Computed values

AM05 run on Mg5Bi (10-10) surface (#189), 14.4 Å thick layer finished: density of electronic states g(E) within roughly 0.2 eV on either side of the Fermi level = 0.528 states/eV per atom
HSE06 run on LaAuGaAl2, (100) slab, ~9 Å slab cut parallel to {100} of the tetragonal parent structure, with Sn occupying the outermost Al sites finished: density of electronic states g(E) within roughly 0.2 eV on either side of the Fermi level = 0.318 states/eV per atom
PBEsol run on RhPt3Pd3 (0001) surface (#148), 9.0 Å thick layer finished: density of electronic states g(E) within roughly 0.2 eV on either side of the Fermi level = 2.016 states/eV per atom
LDA run on WRu5, (10-10) slab, ~8 Å slab cut parallel to {11-20} of the hexagonal parent structure, with Cu occupying the outermost Ru sites finished: density of electronic states g(E) within roughly 0.2 eV on either side of the Fermi level = 0.933 states/eV per atom
HSE06 run on BaAgCuSb2 (1 0 0) surface (#129), 9.4 Å thick layer finished: density of electronic states g(E) within roughly 0.2 eV on either side of the Fermi level = 0.373 states/eV per atom
r2SCAN run on InAl2C (P63/mmc), (10-10) surface, 8.1 Å film finished: density of electronic states g(E) within roughly 0.2 eV on either side of the Fermi level = 0.082 states/eV per atom
r²SCAN+D3(BJ)-ATM+SOC run on MgZr2Sn (I4/mmm) finished: density of electronic states g(E) within roughly 0.2 eV on either side of the Fermi level = 0.551 states/eV per atom, avg. Fermi velocity v_F = 4.535 10⁵ m/s
PBEsol run on Cu3Au-type MnPt3 finished: density of electronic states g(E) within roughly 0.2 eV on either side of the Fermi level = 0.820 states/eV per atom, avg. Fermi velocity v_F = 4.039 10⁵ m/s, near-E_F spin polarization = 30.12 %, largest local spin magnetic moment μ_spin = 3.768 Bohr magnetons; vs experimental value: ordered moment = 3.72 μB (for Mn, Mn site, incompletely ordered alloy, polarized neutron diffraction)
r2SCAN run on AgCu (0 0 1) surface (#65), 9.6 Å thick layer (remark: doubtful: the k-mesh, or the interpolation on it, may be too coarse) finished: density of electronic states g(E) within roughly 0.2 eV on either side of the Fermi level = 0.361 states/eV per atom
MS0 run on Ru2AuAl3 (#123) finished: density of electronic states g(E) within roughly 0.2 eV on either side of the Fermi level = 0.216 states/eV per atom
rVV10 run on 1T-NbTe2 (#164), free-standing 2D crystal, 1-layer finished: density of electronic states g(E) within roughly 0.2 eV on either side of the Fermi level = 0.791 states/eV per atom
HSE06 run on Co4CuSe8 (F-43m), (001) surface, 9.8 Å film finished: density of electronic states g(E) within roughly 0.2 eV on either side of the Fermi level = 0.369 states/eV per atom
r²SCAN+SOC run on Pd3S2 (R32), (10-11) surface, 8.7 Å film finished: density of electronic states g(E) within roughly 0.2 eV on either side of the Fermi level = 0.448 states/eV per atom
optPBE-vdW run on CuO (1 0 0) surface (#87), 10.3 Å thick layer finished: density of electronic states g(E) within roughly 0.2 eV on either side of the Fermi level = 0.592 states/eV per atom
vdW-DF-cx run on FeRh2In (Fm-3m), (110) surface, 8.7 Å film finished: density of electronic states g(E) within roughly 0.2 eV on either side of the Fermi level = 0.558 states/eV per atom, near-E_F spin polarization = -49.75 %, largest local spin magnetic moment μ_spin = 3.286 Bohr magnetons
r2SCAN run on CoPdNi3 (0 1 0) surface (#8), 7.6 Å thick layer finished: density of electronic states g(E) within roughly 0.2 eV on either side of the Fermi level = 0.857 states/eV per atom, near-E_F spin polarization = -67.96 %, largest local spin magnetic moment μ_spin = 2.194 Bohr magnetons
PBEsol run on Ru3Co2Cu (0 1 0) surface (#38), 5.2 Å thick layer finished: density of electronic states g(E) within roughly 0.2 eV on either side of the Fermi level = 1.332 states/eV per atom, near-E_F spin polarization = -3.05 %, largest local spin magnetic moment μ_spin = 1.639 Bohr magnetons
vdW-DF-C09 run on YAuAgIn, (110) slab, approx. thickness 10 Å, Pd instead of the outermost Ag finished: density of electronic states g(E) within roughly 0.2 eV on either side of the Fermi level = 0.541 states/eV per atom
r2SCAN run on UCuSb2 (P4/nmm), (100) surface, 4.3 Å film finished: density of electronic states g(E) within roughly 0.2 eV on either side of the Fermi level = 0.740 states/eV per atom, near-E_F spin polarization = 22.30 %, largest local spin magnetic moment μ_spin = 2.412 Bohr magnetons
HSE06 run on Sc2PdCu (P4/mmm), (110) surface, 4.6 Å film finished: density of electronic states g(E) within roughly 0.2 eV on either side of the Fermi level = 0.640 states/eV per atom
LDA run on AuAsTe (C2/m), (100) surface, 17.7 Å film (remark: doubtful) finished: density of electronic states g(E) within roughly 0.2 eV on either side of the Fermi level = 0.368 states/eV per atom
HSE06 run on SrCuZnGe2, (100) film, about 9 Å thick (on the ordered crystal's own axes), with Cd for the outermost Zn finished: density of electronic states g(E) within roughly 0.2 eV on either side of the Fermi level = 0.392 states/eV per atom
MGGAC run on ZrTa2C (Cmmm) finished: density of electronic states g(E) within roughly 0.2 eV on either side of the Fermi level = 0.521 states/eV per atom, avg. Fermi velocity v_F = 4.241 10⁵ m/s
HSE06 run on FeCo2 (1 1 0) surface (#12), 6.8 Å thick layer finished: density of electronic states g(E) within roughly 0.2 eV on either side of the Fermi level = 0.223 states/eV per atom, near-E_F spin polarization = -8.12 %, largest local spin magnetic moment μ_spin = 3.285 Bohr magnetons